compound, symmetry, system, theory, remark, result, experiment
Zr15RuO32, "P1, no. 1", -, r2SCAN meta-GGA, -, elastic shear modulus 112 GPa; Young modulus 288 GPa, -
Y2FeCrO6, "P2_1/c, no. 14", -, HSE06 hybrid DFT, -, calculated minimum direct band gap 3.08 eV, -
CdHf2N3, "Pnma, no. 62", -, r2SCAN meta-GGA, -, density 11.64 g/cm³; energy relative to the most stable decomposition products 276 meV atom⁻¹; cohesive energy (E_coh) 5.88 eV atom⁻¹; electronic density of states at the Fermi level N(EF) 0.18 per eV per atom, -
Nb2Sb4O15, P21, -, r2SCAN meta-GGA, -, elastic shear modulus 30 GPa; Young modulus 76 GPa, -
alpha-dibarium diphosphate, -, -, r2SCAN+rVV10, -, formation energy from the elements -3.06 eV atom⁻¹, -
Be16Si16BiAs15P16, P1, start: r²SCAN, GW (G0W0 from r2SCAN), -, calculated E_gap 1.81 eV, -
MgSc2O4, "Fd-3m, no. 227", -, r2SCAN meta-GGA, -, atomic volume 11.9 Å³/atom, -
TiSnO4, "Cmmm, no. 65", -, an optimally tuned hybrid with spin-orbit coupling, -, calculated E_gap 3.70 eV, -
Pb2Bi2Te5, "P-3m1, no. 164", -, HSE06+D3, -, formation energy from the elements -0.33 eV atom⁻¹, formation enthalpy -225 kJ/mol
(001)-oriented RaCrO4 surface, "I4_1/a, no. 88", spin-paired calculation, r2SCAN meta-GGA, -, surface energy 0.38 J/m², -
Ti3GeO8, "C222, no. 21", -, r2SCAN meta-GGA, no self-trapped carrier was found, self-trapping energy EST for electrons 0.00 eV, -
SnS2 (tin(IV) sulfide), "Fd-3m, no. 227", -, r2SCANh, -, calculated E_gap 2.13 eV, "SnS2 (hexagonal, P-3m1): band gap 2.22 eV (300 K)"
VNi2Ir, I-4m2, "(111) surface, no spin", r2SCAN meta-GGA, -, surface energy 2.84 J/m², -
As2S3 (diarsenic trisulfide), "Pnma, no. 62", spin-paired calculation, r2SCAN+rVV10, -, formation energy from the elements -0.13 eV atom⁻¹, "As2S3 (amorphous): formation enthalpy -66.9 kJ/mol, or -0.139 eV/atom (298.15 K)"
Be2Si2AsP3, "C2, no. 5", "gap: HSE06, wavelength: 589, thickness: 500", "an independent-particle absorption spectrum (r2SCAN, shifted to HSE06's gap)", -, calculated energy of the absorption threshold above the fundamental gap 1.39 eV; index of refraction at 589 nm 3.18; birefringence at a wavelength of 589 nm 0.036, -
HfTi2C3, P-3m1, (01-12) surface, the study of adsorption in HSE06+D4 (starting from r2SCAN's structures), -, HSE06-D4 Ead of H -0.87 eV; HSE06-D4 Ead of N -0.30 eV; difference in adsorption energies ΔE_ads(H) − ΔE_ads(N) from D4-corrected HSE06 -0.57 eV, -
Bi2In4S9, "P2_1/m, no. 11", -, G0W0 from r2SCAN (with r2SCAN's spin-orbit coupling added), -, calculated minimum direct band gap (G0W0+SOC) 2.34 eV; calculated G0W0+SOC direct–fundamental gap difference 0.05 eV, -
HfZr4C4, P-1, (1-31) surface, r2SCAN meta-GGA, -, surface energy 1.88 J/m², -
olivine-type LiScSiO4, -, -, HSE06 hybrid DFT, -, calculated E_gap 6.65 eV, -
Ti2SnO6, C2/m, -, r2SCAN+U, -, elastic shear modulus 91 GPa; Young modulus 239 GPa, -
kesterite CuZn2InS4, -, -, HSE06 hybrid DFT, -, atomic volume 20.7 Å³/atom, -
LiNbO3-type zinc metastannate, "R3c, no. 161", -, r2SCAN meta-GGA, -, density 6.86 g/cm³; energy relative to the most stable decomposition products 32 meV atom⁻¹; cohesive energy (E_coh) 4.39 eV atom⁻¹, -
(010)-oriented Y3Ni surface, "Pnma, no. 62", -, r2SCAN meta-GGA, -, H adsorption energy (r2SCAN) -1.19 eV; N adsorption energy (r2SCAN) -2.59 eV; r2SCAN adsorption energy of H relative to that of N 1.40 eV, -
LaBN2, R-3c, -, r2SCAN meta-GGA, -, bulk modulus 144 GPa, -